First-principles data

DFT (PBE) gives rhombohedral AlInO$_3$ (space group R3c) (on the lattice of BiAlO3) an electron effective mass of 0.24 m₀. DFT (r2SCAN) gives trigonal Cd$_2$Se$_3$Zn (space group P3m1) an elastic constant C$_{33}$ of 97.74 GPa, an elastic constant C$_{44}$ of 15.58 GPa, a Poisson's ratio ν$_H$ in the Hill approximation of 0.350, a polycrystalline longitudinal sound velocity of 3.805 km/s, an isotropic aggregate V$_S$ of 1.828 km/s and a Debye temperature (elastic) of 204.8 K. DFT (PBE) gives rhombohedral Co$_{12}$Nb$_3$Ta (space group R$\bar{3}$m) a D(E) averaged from about 0.4 eV below to about 0.4 eV above E$_F$ of 1.009 states/eV per atom. DFT (PBE) gives monoclinic GeSi$_2$ (space group Cm) (+1.6% uniaxial strain along [010], other dimensions held) a harmonic mean of the directional hole effective masses of 0.246 m₀, an E$_{strain}$ of 2.493 meV per atom and a uniaxial stress (tension positive) of 2.135 GPa. PBE+U gives monoclinic Cr$_2$O$_{10}$TlV$_2$ (space group C2/m) a lattice constant a of 11.56 Å, a b-axis length of 3.800 Å, a lattice parameter c of 9.523 Å and a conventional unit cell angle β of 94.90 °. CHGNet 0.3.0 (machine-learned potential) gives tetragonal Ba$_2$F$_2$GaInO$_4$ (space group I4/mmm) an atomic volume of 15 Å3/atom. DFT (PBEsol) predicts that W3Nb (space group Cmmm) has a D(E) averaged from about 0.2 eV below to about 0.2 eV above E$_F$ of 0.398 states/eV per atom, an average Fermi velocity of 7.457 10⁵ m/s, a shear modulus (VRH average) of 130.2 GPa, a polycrystalline Young's modulus (Hill) of 339.3 GPa, a ħω_p (directional average) of 7.047 eV and a direction-averaged resistivity scaling figure of merit (ρ$_{0λ}$) of 9.168 10⁻¹⁶ Ω m². DFT (PBE) predicts that tetragonal AlGa$_4$P$_5$ (space group I$\bar{4}$m2) has a lattice constant a of 3.897 Å, a lattice parameter c of 27.49 Å, a density ρ of 3.666 g/cm^3 and a nearest-neighbor distance averaged over all atoms of 2.383 Å. DFT (PBE) predicts that orthorhombic Al$_3$InSb$_4$ (space group Amm2) has a density ρ of 4.473 g/cm^3, a nearest-neighbor distance averaged over all atoms of 2.716 Å, a lattice constant a of 4.477 Å, a b-axis length of 8.952 Å, a lattice parameter c of 12.65 Å and a mean distance between the antimony site and the 4 closest atoms of 2.741 Å. DFT (PBEsol) gives cubic AgCu$_2$Sn (space group Fm$\bar{3}$m) (+4.5% shear strain between [110] and [001]) a D(E) averaged from about 0.2 eV below to about 0.2 eV above E$_F$ of 0.215 states/eV per atom, an average Fermi velocity of 12.28 10⁵ m/s, an E$_{strain}$ of 6.078 meV per atom and a shearing stress (τ) of 2.807 GPa. mBJ predicts that monoclinic GeIn$_2$O$_7$Si (space group Cm) (+2% biaxial strain in the (001) plane) has a computed lowest direct bandgap of 4.609 eV. DFT (PBEsol) gives BaCaZr2O6 (space group Imm2, No. 44) (using the BaCaTi2O6 cell parameters) (remark: doubtful) a harmonic mean of the directional hole effective masses of 1.091 m₀. PET-OMat-S (machine-learned potential) gives InScZnO4 (space group R3m) (-0.8% biaxial strain in the (11-20) plane) an E$_{strain}$ of 1.043 meV per atom and a direction-averaged in-plane stress σ$_{ip}$ (positive for tension) of -1.577 GPa. r²SCAN+rVV10 gives graphite (C) (space group P63/mmc) (+0.5% biaxial strain in the (0001) plane) a lowest ω$_{opt}$(Γ) (< 0 if imaginary) of 47.37 cm-1. rev-vdW-DF2 predicts that monoclinic MoReTe$_4$ (space group C2/m) has a lattice constant a of 29.30 Å, a b-axis length of 3.418 Å, a lattice parameter c of 6.209 Å, a density ρ of 8.622 g/cm^3, a nearest-neighbor distance averaged over all atoms of 2.703 Å and a conventional unit cell angle β of 100.9 °. DFT (PBE) gives KLaZr2O6 (space group I-42m) (+1.6% biaxial strain in the (001) plane, other dimensions held) a harmonic mean of the directional hole effective masses of 1.402 m₀, an E$_{strain}$ of 6.758 meV per atom and a direction-averaged in-plane stress σ$_{ip}$ (positive for tension) of 4.961 GPa. LAK gives Mg2Cu (space group Fddd) (+2% uniaxial strain along [010]) a D(E) averaged from about 0.4 eV below to about 0.4 eV above E$_F$ of 0.315 states/eV per atom. When ClTl (CsCl type, Pm-3m) is measured, the transverse speed of sound is 1.147 km/s (300 K, Hill average from single-crystal constants, ultrasonic pulse). When ClTl (Pm-3m) is measured, the longitudinal speed of sound is 2.26 km/s (298 K). When ClTl (cubic, Pm-3m) is measured, the Debye temperature is 126 K (single crystal). PET-OMat-S (machine-learned potential) gives cubic ClTl (space group Fm$\bar{3}$m) a polycrystalline longitudinal sound velocity of 2.233 km/s, an isotropic aggregate V$_S$ of 1.108 km/s and a Debye temperature (elastic) of 113.5 K. MACE-MPA-0 (machine-learned potential) predicts that cubic PdPtSi (space group F$\bar{4}$3m) (remark: without LO-TO splitting) has a maximum zone-center phonon frequency (no LO-TO splitting) of 206 cm-1. WC predicts that monoclinic Cd$_3$In$_2$O$_8$Si (space group Cm) (remark: doubtful: it includes the strain energy of another functional's geometry) has an E$_{form}$ of -1.4 eV/atom. DFT (PBE) gives CaMnSSe (space group Cm) (+1.6% uniaxial strain along [100], other dimensions held) a largest atomic spin magnetic moment of 4.661 μB. DFT (LDA) gives tetragonal As$_2$Ga$_3$Sb (space group I$\bar{4}$m2) an atomic volume of 24 Å3/atom. In experiments on unstrained O2Ti (phase not stated), the band gap is 3.2 eV. DFT (PBE) gives tetragonal O$_2$Ti (space group P4$_2$/nmc) (on the lattice of HfO2) a computed E$_{gap}$ of 1.8 eV. rSCAN predicts that tetragonal NV (space group P4/nmm) has an electronic DOS g(E$_F$) of 0.691 states/eV per atom, an average Fermi velocity of 4.847 10⁵ m/s and a ΔE relative to the B1 phase of -18.13 meV per atom.